In the lab, unstrained CoNi3 (Fm-3m) shows a saturation moment per atom of 0.9 μB (extrapolated to 0 K and infinite field, magnetic induction). HSE predicts that CoNi3 in P-6m2 (+1% biaxial strain in the (0001) plane) has a magnetization M of 1.11 μB per atom.

HSE06+D3(BJ) predicts that rhombohedral Sc2SSe2 in R3m has a me* of 0.58 m_e.

GAM gives InSbS2 in P4/mmm (remark: doubtful: the k-mesh, or the interpolation on it, may be too coarse) a Hill shear modulus of 14.94 GPa, an isotropic Young's modulus in the Voigt–Reuss–Hill (VRH) scheme of 40.27 GPa, a C11 of 54.88 GPa, a C13 of 42.37 GPa and a C33 of 79.22 GPa.

PET-OMAD-S (machine-learned potential) predicts that trigonal Ru5RhPt2 in P3m1 has a B0 of 304 GPa.

LDA gives monoclinic XeC2O4F2 in C2/m a me* of 1.67 m_e.

r²SCAN gives trigonal CrV2MoN4 in P-3m1 (P-3m1 configuration, 18% heteroatomic pairs) an electronic density of states near the Fermi level (within about 0.4 eV) of 0.367 states/eV per atom and an energy difference ΔE with respect to the P3m1 arrangement having 9% dissimilar-atom pairs of -53.01 meV/atom.

PBEsol+DMFT predicts that orthorhombic MnB4 in Pnnm (-0.75% [001] uniaxial strain) has a largest persistent d-electron local moment in the paramagnet of 0.423 μB, a largest instantaneous d-shell moment m_inst of 1.787 μB and a ratio of the quasiparticle effective mass to the band mass of 1.773.

mTASK gives hexagonal LaAlSiO in P63mc a directional harmonic mean hole mass ⟨1/mh*⟩⁻¹ of 0.654 m_e.

r²SCAN predicts that Gd2S3-type Y2O3 ((001) plane strained biaxially by +1.6%, remaining dimensions unchanged) has an E_strain of 7.562 meV/atom and an avg. in-plane stress (+ = tension) of 5.926 GPa.

r²SCAN predicts that Rh4CuAl3 in R-3m has an electronic density of states near the Fermi level (within about 0.2 eV) of 0.346 states/eV per atom.

GGA-PBEsol gives tetragonal V4MoGe3 in I4/mcm a lowest zone-center optical phonon frequency (negative if imaginary) of 97.99 cm^-1.

GGA-PBEsol gives argutite (GeO2) a directional harmonic mean hole mass ⟨1/mh*⟩⁻¹ of 1.267 m_e.